Computed values

Within CCSD(T)//PBE0-D3(BJ), the gas-phase reaction Ti(NHMe)(OMe)3 → Ti(OMe)3 + NHMe (remark: not checked against measurements) is found to have a reaction enthalpy for bond cleavage at 298 K of 317.8 kJ mol⁻¹.

Within PBE0-D3(BJ), the gas-phase reaction HfCl2(OH)2 → HfCl2(OH) + OH (remark: not checked against measurements) is found to have a reaction enthalpy for bond cleavage at 298 K of 534.5 kJ mol⁻¹ and a ΔS(298 K, 1 bar) for the reaction of 144 J/(mol K).

Within ωB97M(2)//PBE0-D3(BJ), the gas-phase reaction Hf(MeCp)(NMe2)3 → Hf(MeCp)(NMe2)2 + NMe2 (remark: not checked against measurements) is found to have a reaction enthalpy for bond cleavage at 298 K of 382.9 kJ mol⁻¹.

Within PBE0-D3(BJ), the gas-phase reaction SiH3(NHEt) → SiH3 + NHEt (remark: not checked against measurements) is found to have a reaction enthalpy for bond cleavage at 298 K of 380.4 kJ mol⁻¹ and a ΔS(298 K, 1 bar) for the reaction of 160 J/(mol K).

the gas-phase reaction TiCl(OiPr)3 → Ti(OiPr)3 + Cl was studied in ωB97M-V//PBE0-D3(BJ), where its reaction enthalpy for bond cleavage at 298 K equals 415.3 kJ mol⁻¹, its Gibbs free energy change of the reaction at 298 K and 1 bar equals 368 kJ mol⁻¹, its Gibbs free energy change of the reaction at 500 K and 1 bar equals 335 kJ mol⁻¹ and its Gibbs free energy change of the reaction at 700 K and 1 bar equals 302 kJ mol⁻¹.

Within r2SCAN-D4//PBE0-D3(BJ), the gas-phase reaction Nb(NtBu)(NEtMe)3 → Nb(NtBu)(NEtMe)2 + NEtMe (remark: not checked against measurements) is found to have a reaction enthalpy for bond cleavage at 298 K of 327.2 kJ mol⁻¹.

the gas-phase reaction Ga(OAc) → Ga + OAc was studied in ωB97M-V//PBE0-D3(BJ) (remark: not checked against measurements), where its reaction enthalpy for bond cleavage at 298 K equals 460.3 kJ mol⁻¹, its Gibbs free energy change of the reaction at 298 K and 1 bar equals 423 kJ mol⁻¹, its Gibbs free energy change of the reaction at 500 K and 1 bar equals 397 kJ mol⁻¹ and its Gibbs free energy change of the reaction at 700 K and 1 bar equals 371 kJ mol⁻¹.

the gas-phase reaction ZrCl3(hmds) → ZrCl3 + hmds (hmds: bis(trimethylsilyl)amido) was studied in CCSD(T)//PBE0-D3(BJ) (remark: not checked against measurements), where its reaction enthalpy for bond cleavage at 298 K equals 460.4 kJ mol⁻¹.

the gas-phase reaction Ru(EtCp)Et(CO)2 → RuEt(CO)2 + EtCp was studied in PBE0-D3(BJ) (remark: not checked against measurements), where its reaction enthalpy for bond cleavage at 298 K equals 352.8 kJ mol⁻¹ and its ΔS(298 K, 1 bar) for the reaction equals 216 J/(mol K).

Within r2SCAN-D4//PBE0-D3(BJ), the gas-phase reaction GaMe2F → GaMe2 + F (remark: not checked against measurements) is found to have a reaction enthalpy for bond cleavage at 298 K of 561.3 kJ mol⁻¹.

Within CCSD(T)//PBE0-D3(BJ), the gas-phase reaction Ru(acac)2(CO)2 → Ru(acac)(CO)2 + acac (acac: acetylacetonato) (remark: not checked against measurements) is found to have a reaction enthalpy for bond cleavage at 298 K of 319.3 kJ mol⁻¹.

the gas-phase reaction TeMeCl → TeCl + Me was studied in ωB97M(2)//PBE0-D3(BJ) (remark: spin-orbit coupling is treated only roughly), where its reaction enthalpy for bond cleavage at 298 K equals 226.2 kJ mol⁻¹.

Within PBE0-D3(BJ), the gas-phase reaction Ru(acnac)3 → Ru(acnac)2 + acnac (acnac: 4-methylamino-3-penten-2-onato) (remark: not checked against measurements) is found to have a reaction enthalpy for bond cleavage at 298 K of 305.8 kJ mol⁻¹ and a ΔS(298 K, 1 bar) for the reaction of 233 J/(mol K).

the gas-phase reaction Zr(MeCp)Me3 → Zr(MeCp)Me2 + Me was studied in ωB97M-V//PBE0-D3(BJ) (remark: not checked against measurements), where its reaction enthalpy for bond cleavage at 298 K equals 305.1 kJ mol⁻¹, its Gibbs free energy change of the reaction at 298 K and 1 bar equals 256 kJ mol⁻¹, its Gibbs free energy change of the reaction at 500 K and 1 bar equals 223 kJ mol⁻¹ and its Gibbs free energy change of the reaction at 700 K and 1 bar equals 191 kJ mol⁻¹.

the gas-phase reaction ZnCl(OH) → ZnCl + OH was studied in CCSD(T)//PBE0-D3(BJ) (remark: not checked against measurements), where its reaction enthalpy for bond cleavage at 298 K equals 416.7 kJ mol⁻¹.

the gas-phase reaction Ag(hfac)(NH3) → Ag(hfac) + NH3 (hfac: hexafluoroacetylacetonato) was studied in ωB97M(2)//PBE0-D3(BJ) (remark: not checked against measurements), where its reaction enthalpy for bond cleavage at 298 K equals 107.8 kJ mol⁻¹.